First-principles data

When the H–vacancy complex (Hᵢ–V_Zn) in InGaZnO₄ [#10] (Ga and Zn ordered in rows, charge 0, spin 1/2, about C1 symmetry, nucleus: Ga with 5 O at 1.87 to 2.11 Å, 1.89 Å from the atom with the most spin) is calculated with PBEsol on HSE06 geometries (remark: this charge is never the stable one; the isotropic part lacks core polarization), the gallium-69 contact hyperfine constant is -80.1 MHz and the Ga-69 dipolar hyperfine constant A_dip (A∥ = A_iso + 2A_dip) is -0.63 MHz.
We ran r2SCAN + T-matrix and Boltzmann transport on a P-on-Ga substitution (P_Ga) in GaSb (BTE-RTA at 300 K, neutral defect density of 1e20 cm^-3) (remark: this method missed its lab check; rough, as its electronic state depends on the k-points) and found that its frequency at which the cumulative κL reaches 50% of its total is 1.7 THz and its phonon MFP at 50% thermal conductivity accumulation is 77 nm.
We ran transition-state theory on HSE06-D3(BJ)//r2SCAN+rVV10 on butyl(dimethylamino)dimethylsilane adsorbed on a-Al₂O₃ (7.2 OH/nm²) (2.22 nm² supercell) (remark: not checked against measurements; one patch of a glass that a learned potential made; the slab has a lower form) and found that its Arrhenius E_des for intact molecular desorption at 250 °C is 1.30 eV, its log10 of the rate constant for non-dissociative desorption in s⁻¹ at 150 °C is 5.4, its log10 of the rate constant for non-dissociative desorption in s⁻¹ at 250 °C is 8.4, its log10 of the rate constant for non-dissociative desorption in s⁻¹ at 350 °C is 10.4 and its log10 of the rate constant for non-dissociative desorption in s⁻¹ at 450 °C is 11.8.
We ran HSE06-D3(BJ)//r2SCAN+rVV10 on the reaction N-H* + MoCl5 → N-MoCl4* + HCl at a full inhibitor layer of butanoic acid (bound by nPrCOOH + NH2* → C4H7O2* + NH3; 4.3 per nm²) on NH₂/NH-terminated amorphous Si₃N₄ (4.3 NH₂/nm², 4.3 NH/nm²) (1.16 nm² supercell) (remark: not checked against measurements; from a constrained structure, not a true saddle; its edge-sharing tetrahedra may be unusually reactive; its electronic state is in doubt; one patch of a glass that a learned potential made; the slab has a lower form) and found that its ΔE‡ (from the adsorbed state) is 1.67 eV.
We ran r2SCAN+rVV10 on SiF2 adsorbed on Si(100)-(2×1), with one Cl on each dimer atom (coverage 0.85 per nm², intact) (remark: not checked against measurements; at best metastable, as a reacted form is lower in r2SCAN+rVV10) and found that its Ead (negative values indicate attraction to the surface) is -0.21 eV.
When an Al vacancy (V_Al) in Al₄Ca [#139] is calculated with RPBE (remark: the same calculation in r2SCAN missed its lab check on diffusion in compounds), the activation energy for migration within the ab plane is 0.09 eV, the basal-plane diffusion activation energy Q, E_f + Em, stoichiometric composition at 300 °C is 0.69 eV, the c-axis migration barrier is 0.21 eV and the Ea of diffusion along [001], formation energy included, stoichiometric material at 300 °C is 0.81 eV.
When a Ga atom (bonded to 4 O at 1.81 to 1.91 Å) in In-Ga-Zn oxide (amorphous, 1:3:6 metal atomic ratio) (quenched structure 1, no defects) is calculated with LAK on r2SCAN geometries (remark: such values missed their lab check; a learned potential made the glass), the gallium-71 quadrupolar coupling C_Q is -16.0 MHz.
We ran DFT (r2SCAN) on the asymmetric 73° grain boundary (1 0 -1)/(2 -1 -9) in D023 Al3Zr (remark: not checked against measurements) and found that its EGB is 1.16 J/m^2.
When vacancy-compensated Ca-doped Pca2₁ HfO₂, Ca on 3.12% of cation sites and vacancies on 1.56% of O sites ((111) film, -1% biaxial strain, Hf₃₁CaO₆₃ SQS cell, homogeneous polarization switching with polar and spacer layers interchanged) is calculated with HSE06 on r2SCAN+rVV10 geometries (remark: not checked against measurements; the band's highest image may be no saddle), the ferroelectric switching energy barrier is 65.2 meV per formula unit.
When a substrate-free ZrO₂ film 8 cation layers thick, cut parallel to the (110) plane of the monoclinic P21/c crystal (surface peroxide formed by adding 1 O to each face of the 39 Å² cell) is calculated with LDA on r2SCAN+rVV10 geometries (remark: not checked against measurements), the surface formation energy (mean of both faces, relative to the crystal and free O2 at 0 K) is 1.48 J/m^2, the E_form from bulk monoclinic P21/c and free molecular O₂ at 0 K is 446.3 meV per cation, the ΔE per O added as peroxide (from bare film + O₂, ΔE < 0 favourable) is -0.190 eV and the unsigned vacuum potential jump ΔV_vac between opposite faces is 0.00 eV.
When gaseous BiMe2 (name: dimethylbismuth) is calculated with binary-encounter-Bethe (BEB) theory on Hartree-Fock orbitals with an ωB97M-V threshold (remark: not checked against measurements), the maximum total ionisation cross section by electron impact is 11.4 Å² and the electron kinetic energy at the ionisation cross-section peak (E_peak) is 60 eV.
When the reaction cyclo[CH(SiH2)CHCHCHCH]* → (Cp)* + SiH2* on Sc/Si-terminated ScSi(010) (axes c < a < b) is calculated with harmonic transition-state theory on RPBE//rev-vdW-DF2 (remark: the program warned about an electronic state), the 200 °C forward rate constant, log10(k/s⁻¹) is 10.2, the 300 °C forward rate constant, log10(k/s⁻¹) is 10.7, the 400 °C forward rate constant, log10(k/s⁻¹) is 11.0 and the common logarithm of the rate constant of the back reaction in s⁻¹ per site, at 300 °C and unit coverages is 1.9.
We ran r2SCAN+rVV10 on (cyclopentadienyl)tris(dimethylamido)hafnium adsorbed on amorphous MoO₃ with an OH density of 4.1 nm⁻², as a model of native Mo oxide (1.46 nm² supercell) (remark: not checked against measurements; an electron probably moves on adsorption; one patch of a glass that a learned potential made) and found that its energy of molecular adsorption, with negative values meaning bound is -1.52 eV.
We ran r2SCAN+rVV10 on the reaction O-Hf(NEtMe)3* + MeNH2 → O-Hf(NHMe)(NEtMe)2* + HNEtMe (co-reactant's ligand exchange; following O-H* + Hf(NEtMe)4 → O-Hf(NEtMe)3* + HNEtMe; the grafted Hf is bonded to one O and one OH of the surface) on OH-terminated α-cristobalite SiO₂(101), 4.9 single SiOH/nm² (1.63 nm² surface cell) (remark: not checked against measurements) and found that its binding energy before reaction (negative if bound) is -0.83 eV and its reaction energy from separated reactants to separated products, best site found is -0.11 eV.
When an O atom (of a hydroxyl; neighbours Zn at 2.08 Å (which has 4 O), Zn at 2.13 Å (5 O), Zn at 2.16 Å (5 O); H at 0.978 Å; 0.98 Å from the defect) at interstitial H (charge -1; as a hydroxyl; nearest metals Zn at 2.3 Å, Zn at 2.4 Å, Zn at 2.8 Å, Zn at 2.8 Å and In at 2.8 Å) in In-Ga-Zn oxide (amorphous, 5:1:6 metal atomic ratio) is calculated with LAK ΔSCF on r2SCAN geometries (remark: a learned potential made the glass; it may ionize in a larger cell; metals trap two of the electrons, and in HSE06 such forms are almost never as stable as charge +1; includes a lasting rearrangement of the glass; without the cell's charged background, about 0.2 eV higher per unit of positive charge), the O 1s XPS binding energy shift vs. the mean over O atoms in the defect-free film is 0.92 eV.
When substitutional Fe (Fe_Ta) in Ta [#229] is calculated with DFT (PBEsol) (remark: it's magnetic in only some functionals), the μ_Fe of the defect atom (local, > 0 if aligned with the cell moment) is 0.00 μ_B.